| Formula | Symmetry | Functional | Remark | Formation energy per atom [eV atom⁻¹] |
|---|---|---|---|---|
| rhombohedral FeSc2CaO6 | R-3 | r2SCAN | - | -2.9 |
| monoclinic PtVS2Se2 | Pm | r²SCAN+D3(BJ) | doubtful: it includes the strain energy of another functional's geometry | -0.7 |
| RbKGe2H6 | Pm | HSE06 | - | -0.1 |
| orthorhombic NiVSi3 | Cmmm | PET-OMat-S (machine-learned potential) | doubtful: it relaxed to a cell whose proportions differ from the given one's by over 8% | -0.1 |